Simulation summary

MnAuS2(21-30) (space group P63/mmc) | r2SCAN meta-GGA | surface energy 0.43 J/m²
La3TbAu2As4 (space group R-3m), (10-14) surface | r2SCAN meta-GGA | surface energy 0.87 J/m²